Simulation summary

| Crystal | Case | Functional | Remark | Quadrupole coupling C_Q of ¹⁷O [MHz] | Field-gradient asymmetry η |
|---|---|---|---|---|---|
| amorphous InGaZnO4 of low density (4.75 g/cm³) | O atom (bonded to 2 In and 1 Zn; 3.92 Å from the defect) at interstitial H (charge +1; as a hydroxyl; nearest metals Ga at 2.6 Å, In at 2.8 Å, Ga at 2.9 Å, Zn at 3.0 Å and Zn at 3.4 Å) | DFT (r2SCAN) | such values missed their lab check; a learned potential made the glass | 5.69 | 0.45 |